Relaxed structures from a DFT study of IrCl(CO)3 adsorbed on Si-terminated IrSi(011) (axes b < a < c) precovered with 3.8 N(CH3)2 per nm²

They can include metastable forms and reference structures, such as a clean host or a free molecule. Learned potentials proposed many of the starting structures, and made any amorphous part.

A slab (C15ClH36Ir49N6O3Si48), relaxed in rev-vdW-DF2 with the first 48 atoms held:
158
Lattice="13.176 0 0 -5.5698 11.9409 0 0 0 27.5" pbc="T T F"
Si 6.923 2.416 6
Si -0.296 2.818 6
Si 2.237 5.401 6
Si 8.194 5.803 6
Si -2.449 8.386 6
Si 3.507 8.788 6
Si 6.04 11.371 6
Si -1.179 11.774 6
Ir 0.398 0.6 6.788
Ir 4.62 2.107 6.788
Ir 8.888 3.585 6.788
Ir -0.066 5.092 6.788
Ir 4.201 6.571 6.788
Ir 8.423 8.078 6.788
Ir -0.485 9.556 6.788
Ir 3.737 11.063 6.788
Ir 6.696 0.194 7.05
Ir 10.963 1.672 7.05
Ir 2.009 3.179 7.05
Ir 6.277 4.657 7.05
Ir -2.677 6.164 7.05
Ir 1.59 7.643 7.05
Ir 5.812 9.15 7.05
Ir -3.096 10.628 7.05
Si 2.703 0.961 7.837
Si 8.66 1.364 7.837
Si 11.193 3.947 7.837
Si 3.973 4.349 7.837
Si 6.506 6.932 7.837
Si -0.713 7.334 7.837
Si 1.82 9.917 7.837
Si 7.777 10.319 7.837
Si 12.434 0.724 8.916
Si 5.215 1.126 8.916
Si 7.747 3.709 8.916
Si 0.528 4.111 8.916
Si 3.061 6.694 8.916
Si 9.018 7.096 8.916
Si -1.625 9.68 8.916
Si 4.331 10.082 8.916
Ir 10.131 0.415 9.704
Ir 1.222 1.894 9.704
Ir 5.444 3.401 9.704
Ir 9.712 4.879 9.704
Ir 0.758 6.386 9.704
Ir 5.025 7.864 9.704
Ir -3.929 9.371 9.704
Ir 0.339 10.849 9.704
Ir 7.509 1.512 9.877
Ir -1.371 2.962 9.88
Ir 2.828 4.495 9.887
Ir 7.111 5.934 9.89
Ir -1.855 7.473 9.883
Ir 6.627 10.462 9.867
Ir -2.262 11.912 9.872
Ir 2.405 8.918 10.002
Si 3.507 2.262 10.694
Si 9.51 2.642 10.694
Si -1.18 5.254 10.685
Si 4.831 5.611 10.738
Si 7.316 8.244 10.652
Si 2.605 11.257 10.682
Si -4.559 11.594 10.711
Si 0.078 8.639 10.786
Si 0.125 2.043 11.935
Si 6.044 2.519 11.926
Si 8.598 5.038 11.911
Si 1.402 5.486 11.898
Si 3.922 8.025 11.898
Si -3.242 8.459 11.934
Si -0.763 11.023 11.898
Si 5.222 11.443 11.912
Ir 5.963 9.2 12.421
Ir 6.852 0.306 12.5
Ir 10.954 1.811 12.485
Ir 2.139 3.238 12.462
Ir -2.553 6.215 12.458
Ir -3.11 10.782 12.481
Ir 6.264 4.817 12.574
Ir 7.973 7.259 12.633
Ir 3.295 10.235 12.647
Ir 4.153 1.277 12.702
Ir 8.333 2.821 12.693
Ir -0.552 4.253 12.7
Ir 3.684 5.793 12.741
Ir 7.479 11.753 12.755
Ir 1.652 7.72 12.859
Ir -1.002 8.836 13.004
Si 9.078 0.628 13.581
Si 1.877 0.992 13.62
Si 4.324 3.564 13.621
Si 10.328 3.92 13.616
Si -0.433 6.468 13.582
Si 5.698 7.021 13.599
Si 8.138 9.496 13.61
Si 1.105 10.21 13.601
C 2.154 7.477 14.772
C -1.47 9.325 14.95
H 8.023 4.675 15.096
H 5.409 9.417 15.134
H 11.318 0.1 15.204
H 8.569 7.17 15.178
N 9.242 0.431 15.302
N 1.796 1.206 15.345
H -0.171 1.918 15.293
N 10.059 4.158 15.32
N 5.608 7.331 15.304
Ir 0.56 8.749 15.275
N 8.28 9.251 15.321
H 6.315 2.637 15.357
N 4.378 3.441 15.36
O 2.835 6.812 15.475
H 3.757 0.5 15.623
H 2.411 4.152 15.569
H 7.171 0.442 15.675
O -2.223 9.85 15.68
H 5.706 5.309 15.796
Cl -0.398 6.356 15.785
H -5.075 11.276 15.768
H -1.148 3.713 15.908
C 8.746 4.41 15.881
C 8.632 7.979 15.922
C 5.253 8.616 15.87
C 10.515 0.19 15.951
C 0.643 1.767 16.017
C 5.51 2.876 16.068
C 8.124 0.464 16.224
C 2.866 0.752 16.216
C 3.304 3.967 16.186
H 4.194 8.636 16.19
C 11.034 3.853 16.346
C 5.682 6.282 16.295
H -3.516 7.994 16.325
C 8.124 10.312 16.287
H 8.365 3.519 16.417
H 0.878 2.739 16.486
H 4.9 11.199 16.544
H 10.782 1.007 16.646
H 5.238 1.947 16.6
H 8.801 5.238 16.613
H 3.578 4.913 16.668
H 0.271 1.098 16.818
H 8.143 1.379 16.848
H 5.913 3.577 16.823
H 7.951 7.752 16.759
H 5.867 8.815 16.764
H -2.997 11.798 16.783
H 3.138 1.521 16.95
H 10.754 2.931 16.891
H 6.59 6.381 16.919
H 7.188 10.204 16.865
H 2.592 11.541 16.906
H 3.04 3.264 16.989
H 4.814 6.327 16.972
C 1.002 9.381 16.951
H -4.219 10.307 17.008
H -2.087 4.669 17.087
O 1.266 9.786 18.01

A slab (C15ClH36Ir49N6O3Si48), relaxed in rev-vdW-DF2 with the first 48 atoms held:
158
Lattice="13.176 0 0 -5.5698 11.9409 0 0 0 27.5" pbc="T T F"
Si 6.923 2.416 6
Si -0.296 2.818 6
Si 2.237 5.401 6
Si 8.194 5.803 6
Si -2.449 8.386 6
Si 3.507 8.788 6
Si 6.04 11.371 6
Si -1.179 11.774 6
Ir 0.398 0.6 6.788
Ir 4.62 2.107 6.788
Ir 8.888 3.585 6.788
Ir -0.066 5.092 6.788
Ir 4.201 6.571 6.788
Ir 8.423 8.078 6.788
Ir -0.485 9.556 6.788
Ir 3.737 11.063 6.788
Ir 6.696 0.194 7.05
Ir 10.963 1.672 7.05
Ir 2.009 3.179 7.05
Ir 6.277 4.657 7.05
Ir -2.677 6.164 7.05
Ir 1.59 7.643 7.05
Ir 5.812 9.15 7.05
Ir -3.096 10.628 7.05
Si 2.703 0.961 7.837
Si 8.66 1.364 7.837
Si 11.193 3.947 7.837
Si 3.973 4.349 7.837
Si 6.506 6.932 7.837
Si -0.713 7.334 7.837
Si 1.82 9.917 7.837
Si 7.777 10.319 7.837
Si 12.434 0.724 8.916
Si 5.215 1.126 8.916
Si 7.747 3.709 8.916
Si 0.528 4.111 8.916
Si 3.061 6.694 8.916
Si 9.018 7.096 8.916
Si -1.625 9.68 8.916
Si 4.331 10.082 8.916
Ir 10.131 0.415 9.704
Ir 1.222 1.894 9.704
Ir 5.444 3.401 9.704
Ir 9.712 4.879 9.704
Ir 0.758 6.386 9.704
Ir 5.025 7.864 9.704
Ir -3.929 9.371 9.704
Ir 0.339 10.849 9.704
Ir 7.509 1.512 9.877
Ir -1.371 2.962 9.88
Ir 2.828 4.495 9.887
Ir 7.111 5.934 9.89
Ir -1.855 7.474 9.883
Ir 6.627 10.462 9.867
Ir -2.263 11.912 9.872
Ir 2.405 8.918 10.002
Si 3.507 2.263 10.694
Si 9.51 2.642 10.694
Si -1.18 5.254 10.686
Si 4.832 5.611 10.738
Si 7.316 8.244 10.652
Si 2.605 11.257 10.682
Si -4.559 11.594 10.711
Si 0.079 8.639 10.786
Si 0.125 2.043 11.935
Si 6.045 2.519 11.926
Si 8.598 5.038 11.912
Si 1.402 5.486 11.898
Si 3.922 8.025 11.898
Si -3.242 8.459 11.934
Si -0.763 11.023 11.898
Si 5.222 11.443 11.912
Ir 5.963 9.2 12.421
Ir 6.852 0.306 12.5
Ir 10.954 1.811 12.485
Ir 2.139 3.238 12.462
Ir -2.553 6.215 12.459
Ir -3.11 10.782 12.481
Ir 6.264 4.817 12.574
Ir 7.973 7.259 12.633
Ir 3.295 10.235 12.647
Ir 4.153 1.277 12.702
Ir 8.333 2.821 12.694
Ir -0.552 4.252 12.7
Ir 3.684 5.793 12.741
Ir 7.479 11.753 12.755
Ir 1.653 7.719 12.859
Ir -1.002 8.836 13.003
Si 9.078 0.627 13.58
Si 1.878 0.992 13.619
Si 4.324 3.564 13.621
Si 10.328 3.92 13.617
Si -0.433 6.467 13.582
Si 5.697 7.022 13.599
Si 8.138 9.496 13.61
Si 1.105 10.209 13.601
C 2.154 7.475 14.771
C -1.47 9.323 14.951
H 8.024 4.674 15.098
H 5.41 9.418 15.132
H 11.321 0.107 15.202
H 8.564 7.17 15.181
N 9.244 0.429 15.301
N 1.799 1.205 15.345
H -0.168 1.918 15.295
N 10.061 4.158 15.321
N 5.606 7.332 15.304
Ir 0.56 8.748 15.275
N 8.278 9.252 15.321
H 6.317 2.636 15.354
N 4.381 3.44 15.359
O 2.833 6.809 15.475
H 3.76 0.499 15.618
H 2.415 4.153 15.573
H 7.173 0.434 15.677
O -2.224 9.845 15.681
H 5.701 5.311 15.798
Cl -0.398 6.357 15.785
H -5.077 11.277 15.766
C 10.518 0.195 15.949
H -1.146 3.714 15.908
C 8.748 4.411 15.883
C 8.627 7.981 15.924
C 5.251 8.618 15.868
C 0.646 1.767 16.018
C 5.514 2.876 16.066
C 8.126 0.459 16.224
C 2.869 0.75 16.213
C 3.307 3.965 16.188
H 4.191 8.639 16.185
C 11.036 3.855 16.346
C 5.679 6.285 16.296
H -3.52 7.995 16.328
C 8.123 10.314 16.287
H 8.368 3.521 16.421
H 0.882 2.74 16.486
H 4.908 11.206 16.544
H 10.783 1.014 16.643
H 5.243 1.946 16.599
H 8.803 5.24 16.613
H 3.583 4.91 16.673
H 0.275 1.099 16.82
H 8.143 1.376 16.847
H 5.919 3.577 16.82
H 7.945 7.755 16.76
H 5.863 8.817 16.764
H -2.992 11.795 16.779
H 3.143 1.518 16.948
H 10.756 2.935 16.894
H 6.586 6.383 16.921
C 1.003 9.38 16.95
H 7.187 10.207 16.864
H 2.599 11.538 16.908
H 3.044 3.26 16.989
H 4.811 6.332 16.973
H -4.221 10.309 17.008
H -2.084 4.673 17.086
O 1.268 9.786 18.009

A slab (C15ClH36Ir49N6O3Si48), relaxed in rev-vdW-DF2 with the first 48 atoms held:
158
Lattice="13.176 0 0 -5.5698 11.9409 0 0 0 27.5" pbc="T T F"
Si 6.923 2.416 6
Si -0.296 2.818 6
Si 2.237 5.401 6
Si 8.194 5.803 6
Si -2.449 8.386 6
Si 3.507 8.788 6
Si 6.04 11.371 6
Si -1.179 11.774 6
Ir 0.398 0.6 6.788
Ir 4.62 2.107 6.788
Ir 8.888 3.585 6.788
Ir -0.066 5.092 6.788
Ir 4.201 6.571 6.788
Ir 8.423 8.078 6.788
Ir -0.485 9.556 6.788
Ir 3.737 11.063 6.788
Ir 6.696 0.194 7.05
Ir 10.963 1.672 7.05
Ir 2.009 3.179 7.05
Ir 6.277 4.657 7.05
Ir -2.677 6.164 7.05
Ir 1.59 7.643 7.05
Ir 5.812 9.15 7.05
Ir -3.096 10.628 7.05
Si 2.703 0.961 7.837
Si 8.66 1.364 7.837
Si 11.193 3.947 7.837
Si 3.973 4.349 7.837
Si 6.506 6.932 7.837
Si -0.713 7.334 7.837
Si 1.82 9.917 7.837
Si 7.777 10.319 7.837
Si 12.434 0.724 8.916
Si 5.215 1.126 8.916
Si 7.747 3.709 8.916
Si 0.528 4.111 8.916
Si 3.061 6.694 8.916
Si 9.018 7.096 8.916
Si -1.625 9.68 8.916
Si 4.331 10.082 8.916
Ir 10.131 0.415 9.704
Ir 1.222 1.894 9.704
Ir 5.444 3.401 9.704
Ir 9.712 4.879 9.704
Ir 0.758 6.386 9.704
Ir 5.025 7.864 9.704
Ir -3.929 9.371 9.704
Ir 0.339 10.849 9.704
Ir 7.511 1.508 9.877
Ir -1.371 2.963 9.883
Ir 2.823 4.493 9.88
Ir 7.112 5.941 9.887
Ir -1.845 7.487 9.903
Ir 6.627 10.457 9.873
Ir -2.26 11.913 9.874
Ir 2.409 8.918 9.991
Si 3.507 2.264 10.689
Si 9.503 2.648 10.697
Si -1.188 5.263 10.685
Si 4.825 5.617 10.723
Si 7.313 8.24 10.675
Si 2.613 11.247 10.681
Si -4.561 11.597 10.697
Si 0.102 8.636 10.768
Si 0.132 2.049 11.928
Si 6.041 2.502 11.925
Si 8.601 5.031 11.923
Si 1.41 5.501 11.897
Si 3.925 8.023 11.908
Si -3.259 8.445 11.934
Si -0.777 11.012 11.893
Si 5.221 11.441 11.915
Ir 2.148 3.243 12.45
Ir 6.832 0.286 12.473
Ir 10.959 1.822 12.475
Ir 6.266 4.801 12.533
Ir -2.558 6.191 12.489
Ir 5.952 9.191 12.456
Ir -3.124 10.775 12.46
Ir 4.148 1.273 12.698
Ir 8.317 2.799 12.696
Ir -0.526 4.257 12.673
Ir 3.693 5.792 12.738
Ir 7.978 7.258 12.662
Ir 3.302 10.247 12.664
Ir 7.475 11.766 12.734
Ir 1.668 7.724 12.882
Ir -1.023 8.794 12.951
Si 9.059 0.617 13.581
Si 1.884 0.984 13.615
Si 4.313 3.566 13.62
Si 10.347 3.93 13.597
Si -0.435 6.457 13.598
Si 5.714 6.978 13.607
Si 8.112 9.515 13.604
Si 1.09 10.193 13.565
C 2.178 7.543 14.791
C -1.427 9.43 14.933
H -0.138 1.996 15.185
H 8.714 5.554 15.212
N 9.211 0.532 15.311
N 1.794 1.237 15.333
N 10.128 4.009 15.321
N 5.797 7.129 15.335
H 9.367 7.633 15.297
Ir 0.505 8.775 15.257
N 8.272 9.419 15.325
H 5.261 11.158 15.258
H 6.305 2.898 15.438
N 4.314 3.51 15.359
H 5.351 9.163 15.351
H 2.35 4.247 15.493
O 2.899 6.963 15.525
O -2.202 10.098 15.51
H 6.343 5.138 15.612
H 7.56 11.363 15.58
H 3.77 0.614 15.669
H 8.046 2.196 15.817
H 11.172 2.252 15.768
Cl -0.4 6.256 15.787
C 0.632 1.834 15.95
C 9.315 5.019 15.96
C 8.855 8.288 16.015
C 4.525 11.542 15.977
C 5.426 2.947 16.096
C 3.229 4.087 16.136
C 5.417 8.323 16.051
H 7.272 0.627 16.2
C 2.864 0.864 16.237
C 8.235 1.172 16.17
C 6.06 6.012 16.206
C 7.902 10.514 16.187
C 10.862 3.183 16.256
H 0.867 2.811 16.407
H 3.978 10.687 16.416
H 5.225 1.923 16.456
H 9.933 5.755 16.509
H 8.093 7.696 16.548
H 3.497 5.059 16.571
H 4.442 8.197 16.553
H 0.206 1.191 16.744
H -1.423 3.704 16.657
H 8.629 4.544 16.687
H 10.642 0.109 16.795
H 5.184 5.775 16.831
H -3.583 8.632 16.759
H 6.16 8.551 16.833
C 1.045 9.537 16.849
H -4.42 10.83 16.805
H -2.968 11.926 16.847
H 3.094 1.678 16.935
H 6.89 6.246 16.898
H 7.083 10.238 16.876
H 2.939 3.431 16.97
H 5.686 3.561 16.975
H 10.215 2.924 17.112
H 8.622 1.226 17.201
O 1.409 10.085 17.808

A slab (C15ClH36Ir49N6O3Si48), relaxed in rev-vdW-DF2 with the first 48 atoms held:
158
Lattice="13.176 0 0 -5.5698 11.9409 0 0 0 27.5" pbc="T T F"
Si 6.923 2.416 6
Si -0.296 2.818 6
Si 2.237 5.401 6
Si 8.194 5.803 6
Si -2.449 8.386 6
Si 3.507 8.788 6
Si 6.04 11.371 6
Si -1.179 11.774 6
Ir 0.398 0.6 6.788
Ir 4.62 2.107 6.788
Ir 8.888 3.585 6.788
Ir -0.066 5.092 6.788
Ir 4.201 6.571 6.788
Ir 8.423 8.078 6.788
Ir -0.485 9.556 6.788
Ir 3.737 11.063 6.788
Ir 6.696 0.194 7.05
Ir 10.963 1.672 7.05
Ir 2.009 3.179 7.05
Ir 6.277 4.657 7.05
Ir -2.677 6.164 7.05
Ir 1.59 7.643 7.05
Ir 5.812 9.15 7.05
Ir -3.096 10.628 7.05
Si 2.703 0.961 7.837
Si 8.66 1.364 7.837
Si 11.193 3.947 7.837
Si 3.973 4.349 7.837
Si 6.506 6.932 7.837
Si -0.713 7.334 7.837
Si 1.82 9.917 7.837
Si 7.777 10.319 7.837
Si 12.434 0.724 8.916
Si 5.215 1.126 8.916
Si 7.747 3.709 8.916
Si 0.528 4.111 8.916
Si 3.061 6.694 8.916
Si 9.018 7.096 8.916
Si -1.625 9.68 8.916
Si 4.331 10.082 8.916
Ir 10.131 0.415 9.704
Ir 1.222 1.894 9.704
Ir 5.444 3.401 9.704
Ir 9.712 4.879 9.704
Ir 0.758 6.386 9.704
Ir 5.025 7.864 9.704
Ir -3.929 9.371 9.704
Ir 0.339 10.849 9.704
Ir 7.511 1.502 9.889
Ir -1.372 2.962 9.893
Ir 2.827 4.481 9.894
Ir 7.119 5.954 9.881
Ir -1.86 7.476 9.876
Ir 2.424 8.933 9.896
Ir 6.625 10.455 9.896
Ir -2.254 11.92 9.884
Si 3.504 2.258 10.727
Si 9.506 2.634 10.717
Si -1.173 5.252 10.681
Si 4.817 5.631 10.688
Si 7.312 8.245 10.719
Si 0.125 8.624 10.721
Si 2.61 11.232 10.709
Si -4.544 11.594 10.698
Si 0.125 2.074 11.925
Si 6.074 2.458 11.929
Si 8.616 5.059 11.921
Si 1.43 5.449 11.884
Si 3.893 8.073 11.884
Si -3.298 8.477 11.919
Si -0.765 11.037 11.925
Si 5.185 11.434 11.921
Ir -2.534 6.237 12.444
Ir 6.827 0.244 12.523
Ir 10.958 1.827 12.508
Ir 2.153 3.235 12.514
Ir 6.286 4.79 12.46
Ir 1.567 7.795 12.529
Ir 5.961 9.199 12.538
Ir -3.111 10.798 12.51
Ir 8.354 2.813 12.743
Ir -0.53 4.275 12.713
Ir 3.674 5.804 12.724
Ir 7.989 7.266 12.725
Ir -1.037 8.813 12.738
Ir 3.266 10.258 12.711
Ir 7.457 11.774 12.693
Ir 4.142 1.295 12.764
Si -0.323 6.571 13.371
Si 5.662 6.966 13.372
Si 9.041 0.583 13.632
Si 1.814 0.972 13.633
Si 4.362 3.582 13.599
Si 10.341 3.982 13.586
Si 8.192 9.586 13.623
Si 0.974 9.969 13.63
H 12.636 0.945 15.22
H 8.202 4.871 15.204
H 4.407 10.372 15.211
N 9.353 0.442 15.336
N 1.554 1.167 15.34
H 6.178 2.209 15.262
N 4.727 3.726 15.297
N 10.257 4.42 15.273
H -2.849 10.263 15.336
H 6.328 0.17 15.412
N 8.364 9.503 15.352
N 0.864 10.024 15.366
H -0.862 4.105 15.606
H 3.451 5.383 15.568
H 1.031 7.944 15.633
H 3.594 1.423 15.738
H 8.797 2.421 15.747
H 6.424 8.748 15.684
C 9.079 5.044 15.846
H 9.213 6.14 15.946
C 0.253 1.061 15.976
C 5.756 2.948 15.957
C -3.541 9.737 16.013
C 4.244 11.158 15.965
C -1.719 4.628 16.057
C 4.303 4.88 16.054
H -1.455 5.706 16.132
C 0.581 11.254 16.076
H 5.113 5.631 16.171
C 0.749 8.842 16.201
C 7.366 8.911 16.225
C 2.633 1.424 16.269
C 9.155 1.528 16.273
H 6.579 3.601 16.303
H -3.064 8.78 16.315
H -0.474 11.29 16.417
H 5.199 11.332 16.498
H 0.037 1.971 16.569
H 7.704 7.939 16.638
H -0.283 8.711 16.585
H 0.21 0.192 16.661
H 3.51 10.782 16.703
H 10.097 1.786 16.795
H 2.514 2.405 16.772
H 5.356 2.418 16.845
H 8.871 4.634 16.854
H -3.683 10.343 16.927
H 8.408 1.247 17.042
H 1.227 11.348 16.97
H 2.669 0.642 17.053
H -1.862 4.245 17.085
H 3.995 4.581 17.078
H 1.433 8.925 17.065
H 7.155 9.58 17.081
O 0.97 5.822 17.654
Cl 4.144 8.002 17.803
C 1.884 6.055 18.304
Ir 3.436 6.429 19.392
C 5.025 6.889 20.385
C 2.897 5.192 20.668
O 5.978 7.179 20.95
O 2.566 4.422 21.463

A slab (C15ClH36Ir49N6O3Si48), relaxed in rev-vdW-DF2 with the first 48 atoms held:
158
Lattice="13.176 0 0 -5.5698 11.9409 0 0 0 27.5" pbc="T T F"
Si 6.923 2.416 6
Si -0.296 2.818 6
Si 2.237 5.401 6
Si 8.194 5.803 6
Si -2.449 8.386 6
Si 3.507 8.788 6
Si 6.04 11.371 6
Si -1.179 11.774 6
Ir 0.398 0.6 6.788
Ir 4.62 2.107 6.788
Ir 8.888 3.585 6.788
Ir -0.066 5.092 6.788
Ir 4.201 6.571 6.788
Ir 8.423 8.078 6.788
Ir -0.485 9.556 6.788
Ir 3.737 11.063 6.788
Ir 6.696 0.194 7.05
Ir 10.963 1.672 7.05
Ir 2.009 3.179 7.05
Ir 6.277 4.657 7.05
Ir -2.677 6.164 7.05
Ir 1.59 7.643 7.05
Ir 5.812 9.15 7.05
Ir -3.096 10.628 7.05
Si 2.703 0.961 7.837
Si 8.66 1.364 7.837
Si 11.193 3.947 7.837
Si 3.973 4.349 7.837
Si 6.506 6.932 7.837
Si -0.713 7.334 7.837
Si 1.82 9.917 7.837
Si 7.777 10.319 7.837
Si 12.434 0.724 8.916
Si 5.215 1.126 8.916
Si 7.747 3.709 8.916
Si 0.528 4.111 8.916
Si 3.061 6.694 8.916
Si 9.018 7.096 8.916
Si -1.625 9.68 8.916
Si 4.331 10.082 8.916
Ir 10.131 0.415 9.704
Ir 1.222 1.894 9.704
Ir 5.444 3.401 9.704
Ir 9.712 4.879 9.704
Ir 0.758 6.386 9.704
Ir 5.025 7.864 9.704
Ir -3.929 9.371 9.704
Ir 0.339 10.849 9.704
Ir 7.508 1.496 9.873
Ir -1.368 2.983 9.913
Ir 7.106 5.932 9.894
Ir -1.863 7.468 9.879
Ir 2.434 8.933 9.872
Ir 6.625 10.457 9.888
Ir -2.257 11.915 9.872
Ir 2.845 4.495 9.982
Si 3.513 2.267 10.681
Si 9.495 2.642 10.698
Si -1.176 5.257 10.703
Si 7.295 8.236 10.682
Si 0.145 8.618 10.668
Si 2.624 11.214 10.694
Si -4.556 11.594 10.665
Si 4.829 5.632 10.799
Si 0.085 2.047 11.865
Si 6.065 2.489 11.897
Si 8.576 5.022 11.924
Si 1.43 5.421 11.856
Si -3.314 8.401 11.902
Si -0.751 11.011 11.908
Si 5.157 11.392 11.93
Si 3.892 7.95 11.96
Ir 1.544 7.741 12.447
Ir -3.098 10.729 12.426
Ir 6.835 0.242 12.462
Ir 10.934 1.789 12.472
Ir -2.557 6.17 12.465
Ir 5.905 9.148 12.473
Ir 2.08 3.174 12.64
Ir 6.234 4.827 12.594
Ir 4.152 1.275 12.66
Ir 8.314 2.795 12.703
Ir 7.955 7.245 12.676
Ir -1.05 8.778 12.657
Ir 3.24 10.194 12.7
Ir 7.446 11.719 12.681
Ir -0.533 4.256 12.766
Ir 3.595 5.709 13.092
Si 1.852 0.844 13.448
Si -0.372 6.592 13.468
Si 9.022 0.568 13.593
Si 10.33 3.922 13.605
Si 8.13 9.515 13.575
Si 0.947 9.895 13.591
Si 5.732 6.998 13.692
Si 4.51 3.461 13.75
C 1.706 2.867 14.559
H 5.262 0.957 14.91
C 2.882 6.059 14.883
O 1.681 1.667 15.064
Ir 1.127 4.56 15.113
H 8.558 5.361 15.22
H 9.314 7.585 15.212
N 9.21 0.603 15.32
N 10.163 4.013 15.333
H 5.339 9.275 15.255
N 8.537 9.533 15.264
N 0.763 10.066 15.31
H -1.317 10.397 15.277
H 5.415 11.428 15.306
N 4.652 2.936 15.417
N 5.865 7.254 15.405
H 7.593 1.929 15.529
H 2.81 9.718 15.622
H -5.276 11.518 15.581
C 4.821 1.525 15.746
H 11.774 2.721 15.743
Cl -0.311 6.692 15.654
O 2.966 6.738 15.847
H 6.319 5.258 15.88
C 9.19 8.418 15.917
H 3.858 1.062 16.03
C 9.214 4.898 15.97
C 5.532 8.519 16.027
C -0.512 10.171 15.993
C 4.724 11.891 16.026
C -4.749 10.709 16.106
C 8.269 1.324 16.153
C 1.871 9.759 16.195
C 11.1 3.419 16.261
H -2.984 8.709 16.285
H 4.067 4.694 16.442
C 6.182 6.23 16.374
H -3.753 11.082 16.417
H 9.733 5.7 16.531
H -0.765 9.229 16.515
H 10.871 0.674 16.629
H 5.503 1.429 16.61
C 4.356 3.663 16.639
H 8.581 4.341 16.688
H 4.628 8.411 16.656
H 1.729 8.777 16.683
H 6.359 8.872 16.669
H 4.354 11.106 16.712
H 7.654 0.636 16.763
H 8.792 2.004 16.847
H -1.466 4.198 16.751
H 8.605 8.067 16.79
H -0.473 10.971 16.756
C 1.075 4.246 16.913
H 7.115 6.482 16.913
H 1.968 10.525 16.986
H 7.857 10.476 17.026
H 10.567 2.875 17.062
H 5.382 6.15 17.13
H 3.526 3.171 17.178
H 5.232 3.662 17.316
O 1.016 3.986 18.047

A slab (C15ClH36Ir49N6O3Si48), relaxed in rev-vdW-DF2 with the first 48 atoms held:
158
Lattice="13.176 0 0 -5.5698 11.9409 0 0 0 27.5" pbc="T T F"
Si 6.923 2.416 6
Si -0.296 2.818 6
Si 2.237 5.401 6
Si 8.194 5.803 6
Si -2.449 8.386 6
Si 3.507 8.788 6
Si 6.04 11.371 6
Si -1.179 11.774 6
Ir 0.398 0.6 6.788
Ir 4.62 2.107 6.788
Ir 8.888 3.585 6.788
Ir -0.066 5.092 6.788
Ir 4.201 6.571 6.788
Ir 8.423 8.078 6.788
Ir -0.485 9.556 6.788
Ir 3.737 11.063 6.788
Ir 6.696 0.194 7.05
Ir 10.963 1.672 7.05
Ir 2.009 3.179 7.05
Ir 6.277 4.657 7.05
Ir -2.677 6.164 7.05
Ir 1.59 7.643 7.05
Ir 5.812 9.15 7.05
Ir -3.096 10.628 7.05
Si 2.703 0.961 7.837
Si 8.66 1.364 7.837
Si 11.193 3.947 7.837
Si 3.973 4.349 7.837
Si 6.506 6.932 7.837
Si -0.713 7.334 7.837
Si 1.82 9.917 7.837
Si 7.777 10.319 7.837
Si 12.434 0.724 8.916
Si 5.215 1.126 8.916
Si 7.747 3.709 8.916
Si 0.528 4.111 8.916
Si 3.061 6.694 8.916
Si 9.018 7.096 8.916
Si -1.625 9.68 8.916
Si 4.331 10.082 8.916
Ir 10.131 0.415 9.704
Ir 1.222 1.894 9.704
Ir 5.444 3.401 9.704
Ir 9.712 4.879 9.704
Ir 0.758 6.386 9.704
Ir 5.025 7.864 9.704
Ir -3.929 9.371 9.704
Ir 0.339 10.849 9.704
Ir 7.509 1.501 9.893
Ir -1.37 2.964 9.885
Ir 2.826 4.485 9.897
Ir 7.121 5.952 9.895
Ir -1.86 7.468 9.893
Ir 2.431 8.938 9.88
Ir 6.633 10.468 9.882
Ir -2.259 11.924 9.903
Si 3.49 2.273 10.74
Si 9.516 2.638 10.701
Si -1.185 5.248 10.723
Si 4.822 5.623 10.713
Si 7.316 8.243 10.685
Si 0.126 8.618 10.696
Si 2.625 11.23 10.716
Si -4.546 11.605 10.723
Si 0.125 2.088 11.916
Si 6.067 2.486 11.918
Si 8.633 5.07 11.926
Si 1.396 5.448 11.927
Si 3.935 8.057 11.918
Si -3.244 8.453 11.885
Si -0.802 11.075 11.893
Si 5.186 11.467 11.921
Ir 6.838 0.253 12.528
Ir 10.948 1.843 12.514
Ir 6.289 4.828 12.501
Ir -2.523 6.234 12.519
Ir 1.605 7.78 12.459
Ir 5.96 9.234 12.452
Ir 2.146 3.243 12.557
Ir -3.114 10.796 12.561
Ir 8.341 2.834 12.695
Ir -0.541 4.28 12.748
Ir 3.676 5.81 12.737
Ir 7.971 7.268 12.713
Ir -1.003 8.793 12.742
Ir 3.299 10.258 12.728
Ir 7.457 11.804 12.726
Ir 4.146 1.321 12.763
Si 8.175 9.559 13.372
Si 0.978 9.961 13.368
Si 9.057 0.64 13.618
Si 4.391 3.606 13.615
Si 10.321 3.96 13.623
Si -0.31 6.558 13.602
Si 5.659 6.985 13.577
Si 1.805 1.037 13.662
H 5.931 1.749 15.114
H 1.34 4.939 15.236
H 3.513 7.857 15.199
N 4.882 3.568 15.291
H 8.016 4.181 15.261
N 10.119 4.161 15.336
N 0.082 6.622 15.298
N 5.572 7.42 15.266
N 9.172 0.57 15.355
N 1.534 1.132 15.392
H 11.143 1.299 15.378
H -5.114 11.266 15.539
H 2.519 2.966 15.624
H 7.627 7.105 15.602
H -1.046 8.367 15.612
H -0.991 4.144 15.68
H 4.015 5.419 15.745
H 1.655 11.754 15.656
C 4.39 8.038 15.839
C 5.553 2.432 15.89
C 1.067 5.76 15.916
H 4.517 9.136 15.934
C 10.431 0.782 16.04
C 8.832 4.194 16
C 6.77 7.63 16.05
Cl -1.298 11.076 15.992
C -0.243 7.788 16.088
H 7.036 8.708 16.121
C 0.822 0.15 16.166
C 1.982 2.225 16.224
C -1.929 4.278 16.236
C 4.537 4.597 16.248
H 1.985 6.326 16.163
H 0.627 8.469 16.211
C 2.595 11.903 16.204
H 5.314 11.757 16.348
H 4.87 1.857 16.542
H 6.405 2.775 16.506
H 8.736 5.111 16.615
H 2.929 10.921 16.598
H -0.039 0.605 16.691
H 1.122 2.718 16.718
H 8.709 3.321 16.673
H 5.441 5.003 16.738
H -1.904 5.267 16.732
H 4.186 7.631 16.849
H 0.68 5.327 16.86
H 10.281 1.387 16.954
H 2.651 1.846 17.027
H 11.199 3.499 17.022
H 3.876 4.193 17.042
H -4.078 11.669 16.958
H 7.956 0.616 17.072
H 6.628 7.251 17.081
H -0.576 7.487 17.1
O -3.502 8.248 17.34
C -2.983 9.223 17.649
Ir -1.998 10.788 18.21
C 4.974 0.042 18.753
O 5.876 0.669 19.087
C -2.672 10.678 19.941
O -3.1 10.626 21.013
